Calculated properties

compound, symmetry, case, functional, mean outward shift of the defect site's first shell of neighbours [Å], largest shift of a host atom [Å]
Mo4S6SeTe, #156, "neutral sulfur vacancy (site 2 of 6), supercell of 36 atoms", PBE+D3(BJ), 0.016, 0.081
TiMoS4, P-6m2, "neutral Mo-on-Ti antisite, 24-atom cell", rev-vdW-DF2, -0.011, 0.019
AuAg9In2, P4/mmm, "neutral Au-on-In antisite, 24-atom cell", r2SCAN, -0.020, 0.033
In2NS, #166, "neutral nitrogen vacancy, supercell of 28 atoms", PBE, -0.054, 0.207
PbSiGe2, #31, "neutral lead vacancy, supercell of 32 atoms", r2SCAN, -0.364, 0.685
Ge3Si5, #156, "neutral silicon vacancy (site 4 of 5), supercell of 32 atoms", PBEsol, 0.386, 0.691
SnSi4Ge5, Imm2, "neutral Sn-on-Ge antisite (site 1 of 5), 30-atom cell", PBEsol, 0.124, 0.125
Ti3Se4Te2, P-3m1, "neutral Se vacancy (site 1 of 2), 36-atom cell", PBE+D3(BJ), 0.175, 0.179
WMoS2Te2, #156, "neutral molybdenum vacancy (next to 3 S and 3 Te), supercell of 36 atoms", PBE+D3(BJ), -0.037, 0.202
GaY2N3, #156, "neutral yttrium vacancy (site 2 of 2), supercell of 24 atoms", PBEsol, 0.181, 0.212
Cd3ZnS2Se2, R3m, "neutral Zn-on-Cd antisite (site 1 of 3), 32-atom cell", PBEsol, -0.146, 0.150
In2AsP, #115, "neutral indium on the phosphorus site, supercell of 32 atoms", PBEsol, 0.170, 0.271